r²SCAN on r²SCAN+rVV10 geometries predicts that a surface Ta atom (bonded to 10 Ta, and to Cl of the adsorbate; 0.1 Å above the adsorbate-free surface's top heavy atom; one of 9 alike) beside the adsorbed product of the step TaCl5 → TaCl4* + Cl* on bare Ta(110) (coverage 0.81 per nm²) (remark: the product may have lower forms) has an initial-state Bader charge of Ta (no core hole) of 0.11 e, a Bader charge on Ta in the core-hole state, including the charge of the hole of -0.57 e and a highest minus lowest initial-state Ta 4f7/2 core-level shift (CLS) among like atoms of 0.33 eV. r²SCAN on r²SCAN+rVV10 geometries gives a surface Ta atom (bonded to 5 N, and to Cl of the adsorbate; 0.7 Å below the adsorbate-free surface's top heavy atom; one of 2 alike) beside intact adsorbed ZrCl4 on clean cubic TaN(100) in a distorted geometry (coverage 0.65 per nm²) (remark: the thin slab distorts; the surface is metastable, as it has a lower form) an initial-state Bader charge of Ta (no core hole) of 1.92 e and a Bader charge on Ta in the core-hole state, including the charge of the hole of 1.43 e.